DFT results

| formula | method | remark | result |
|---|---|---|---|
| orthorhombic indium(I) iodide (010)/trigonal lanthanum oxysulfide (0001) junction | r2SCAN+rVV10 | - | interfacial work of separation 0.40 J m⁻²; shortest distance across the interface 2.56 Å; interface dipole 0.45 eV |
| hafnium disilicide/gallium arsenide (100) | r2SCAN with HSE06 band edges | this method failed a lab check: a barrier's change between two contacts on one III–V crystal; this method failed a lab check: a barrier's change between two nitrides or other such compounds on Si or Ge | n-type Schottky barrier height 0.77 eV; p-type Schottky barrier height 0.46 eV |
| gallium arsenide–ZnS0.125Se0.5Te0.375 heterointerface, strained to GaAs (110) | HSE06 + SOC | this method failed a lab check: barrier for electrons | CBM of ZnS0.125Se0.5Te0.375 relative to GaAs 0.331 eV |
| cubic gallium nitride (110)/tetragonal barium hydride iodide (001) junction | r2SCAN+rVV10 with HSE06 band edges | - | VBM of GaN relative to BaHI -0.15 eV; CBM of GaN relative to BaHI -0.64 eV |
| Cmcm Ca3VN3(100) on Ia-3 Ho2O3(100) | r2SCAN+rVV10 | - | interfacial work of separation 2.11 J m⁻²; shortest distance across the interface 2.13 Å; interface dipole -1.74 eV |
| orthorhombic lanthanum gallate (001)/cubic lanthanum hafnate (110) junction | r2SCAN+rVV10 | - | interfacial work of separation 0.98 J m⁻²; shortest distance across the interface 2.08 Å; interface dipole 0.70 eV |
| P2/c MgWO4(11-1) on P2/c InTaO4(11-1) | r2SCAN+rVV10 with HSE06 band edges | - | VBM of MgWO4 relative to InTaO4 -0.28 eV; CBM of MgWO4 relative to InTaO4 -0.82 eV |
| P63/mmc Zn(0001) on P-4m2 Si3Ge(210) [diamond structure (310)] | r2SCAN+rVV10 | this method failed a lab check: work of separation | interfacial work of separation 1.36 J m⁻² |
| cubic indium antimonide (110)/tetragonal CdZnTe2(100) [zincblende (110)] junction, coincidence cell 3 | HSE | this method missed its lab check | VBM of InSb relative to CdZnTe2 0.78 eV; CBM of InSb relative to CdZnTe2 -0.67 eV |
| BL NaInI4O12 | r2SCAN+rVV10 | this method failed a lab check: normal stiffness | interlayer normal stiffness 97.2 GPa/nm |
| crystalline NbTi/a-HfO2 stack, with 2 O/nm² at the interface | r²SCAN | a learned potential made the glass; this method failed its lab check | effective work function (EWF) 3.636 eV |
| hexagonal tantalum disilicide (0001)/cubic calcium oxide (100) junction | r2SCAN+rVV10 | this method failed a lab check: work of separation | interfacial work of separation 1.05 J m⁻² |